Task: estimate the RPBE result for W_i in nickel disilicide (NiSi2) (No. 225) (remark: not checked against measurements; the real crystal may never be dilute in its defects).
Answer: defect formation energy relative to the lowest-energy W site at the Ni-rich limit where a native defect becomes spontaneous 0.12 eV